Computed values

Task: estimate the an optimally tuned hybrid with spin-orbit coupling result for SrAu2O4 (I41/a).
Answer: theoretical band gap 3.5 eV

Experiment gives SrAl12O19 (P63/mmc) a band gap of 7.6 eV (magnetoplumbite, approximate).
Q: What does an optimally tuned hybrid with spin-orbit coupling give for SrAl12O19 (P6_3/mmc, hexagonal)?
A: The theoretical band gap is 8.2 eV.

Q: What does r2SCAN+rVV10 give for NaSr2BiTe (P4/nmm, tetragonal)?
A: The theoretical band gap is 0.8 eV.

Q: What does G0W0 with spin-orbit coupling give for Pb2WMoO8 (I-4, tetragonal)?
A: The theoretical band gap is 4.3 eV.

Q: What does r²SCAN give for CsPd12Ag3S2 (P-3)?
A: The theoretical band gap is 0.0 eV.

Task: estimate the r²SCAN result for RbSr3AsI4 (P21/m).
Answer: theoretical band gap 2.2 eV

Task: estimate the r2SCAN+rVV10 result for RaGe3 (R-3m).
Answer: theoretical band gap 0.0 eV

Q: What does HSE06+D3 give for AlSiTe3 (R-3, rhombohedral)?
A: The theoretical band gap is 1.7 eV.

Task: estimate the HSE result for K40Cu7GaO16Se8 (Imm2, orthorhombic).
Answer: theoretical band gap 1.9 eV

Q: What does HSE give for Cu3Mg2SbO6 (C2/m, monoclinic)?
A: The theoretical band gap is 2.5 eV.

Q: What does HSE give for CrB6O12 (R-3)?
A: The theoretical band gap is 2.5 eV.

Task: estimate the HSE result for Ca4Cd3ZnHf8O24 (Pmc2_1, orthorhombic).
Answer: theoretical band gap 4.9 eV

Q: What does r²SCAN give for Th26N27 (Fm-3m, cubic)?
A: The theoretical band gap is 0.0 eV.

Task: estimate the r2SCAN+rVV10 result for CsNiGe4As6Te18 (P-3m1, trigonal).
Answer: theoretical band gap 0.0 eV

Q: What does G₀W₀@HSE06 with spin-orbit coupling give for ZnInAsTe (Pmn2_1, orthorhombic) (start: HSE06)?
A: The theoretical band gap is 1.3 eV.

Task: estimate the r2SCAN+rVV10 result for Cs3HgCl5 (I4/mcm, tetragonal).
Answer: theoretical band gap 3.1 eV